Calculated properties

MACE-MPA-0 (machine-learned potential) gives Pt$_{\mathrm{Cu}}$ (next to 3 Ga and 6 La) in LaCuGa (No. 157) (1 in 18) a substitution energy of -1.96 eV. rSCAN predicts that Sc$_{\mathrm{Hf}}$ in half-Heusler HfRhAs (1 in 8) (remark: doubtful: it includes the strain energy of another functional's geometry) has a substitution energy of 0.08 eV. HSE06 predicts that Co$_{\mathrm{Cu}}$ in BaCuSn (No. 187) (1 in 8) has a substitution energy of 0.21 eV. LDA gives N$_{\mathrm{O}}$ (2-fold site) in Ba$_5$V$_5$O$_{14}$ (No. 164) (1 in 14) (remark: doubtful: it includes the strain energy of another functional's geometry) a substitution energy of 2.65 eV. rVV10 gives P substituting for S (site 2 of 4) in Hf4S4SeTe3 (P3m1) (1 in 12) a substitution energy of 2.25 eV. OFR2 gives La$_{\mathrm{Ba}}$ in Ba$_2$OsInO$_6$ (No. 225) (1 in 8) (remark: not the ground state; doubtful: it includes the strain energy of another functional's geometry) a substitution energy of -1.06 eV. r2SCAN+rVV10 predicts that Al$_{\mathrm{Pb}}$ (next to 3 Se) in PbCdSeTe (No. 1) (1 in 9) (remark: doubtful) has a substitution energy of 0.12 eV. rVV10 gives Sn$_{\mathrm{Sb}}$ (next to 3 Ag) in Ba$_2$AgAuSb$_2$ (No. 187) (1 in 8) (remark: doubtful: it includes the strain energy of another functional's geometry) a substitution energy of 0.93 eV. PBEsol gives Pt substituting for Rh in Ba6RhPd2Au (R3) (1 in 4) a substitution energy of -1.21 eV. r²SCAN gives Mg substituting for Zn (site 2 of 2) in CdHgZn2Te4 (R3m) (1 in 8) a substitution energy of -1.00 eV. r2SCAN+D3(BJ) gives Te$_{\mathrm{Br}}$ (next to 2 Lu) in a sheet of LuScS$_2$Br$_2$ (1 in 12) (remark: doubtful: it includes the strain energy of another functional's geometry) a substitution energy of 2.99 eV. LDA gives Mo$_{\mathrm{Zr}}$ in Zr$_3$Au$_2$Al (No. 227) (1 in 12) (remark: doubtful: it includes the strain energy of another functional's geometry) a substitution energy of 1.33 eV.